Computed values

gaseous Y(iPr-fmd)3, name: tris(N,N'-diisopropylformamidinato)yttrium; ωB97M-V without VV10//ωB97X-D3(BJ) (remark: not checked against measurements); mean static electronic polarizability 50.8 Å³
gaseous SiF3(hmds), name: (bis(trimethylsilyl)amino)trifluorosilane; ωB97M-V without VV10//ωB97X-D3(BJ) (remark: not checked against measurements); mean static electronic polarizability 22.0 Å³